Formula & Space group & Functional & R(450 nm) [%] & R(550 nm) [%] & R(633 nm) [%] & R(650 nm) [%] \\
\hline
Ni6SiAs & P4/mmm & r²SCAN & 57 & 67 & 70 & 70 \\
La2Ir4AlSn3 & P-4m2 & r²SCAN & 48 & 50 & 49 & 49 \\